Formula	System	Functional	Remark	Surface stress along the 3.04 Å cell edge (tensile positive) [N/m]	τ⊥ (surface stress normal to the 3.04 Å cell edge, tension positive) [N/m]	Surface shear stress magnitude along the 3.04 Å cell vector [N/m]
β-Ga2O3(100) slab in vacuum (2 cation layers, bulk space group C2/m)	orientation given in the axes of a 12.2 × 3.0 × 5.8 Å cell, both faces clean	r²SCAN+rVV10	not checked against measurements	3.43	1.95	0.00